DFT results

When LaC2 (Immm) is calculated with Meep, on r²SCAN, the polarization extinction ratio (PER) of the wire grid at 193 nm is 28.9 dB and the WGP transmission T (λ = 193 nm) is 27 %.
As measured, NiS (millerite, R3m) has a formation enthalpy of -82 kJ/mol, or -0.425 eV/atom (298.15 K). We ran r2SCAN on NiS (P213) and found that its formation energy per atom is -0.41 eV/atom.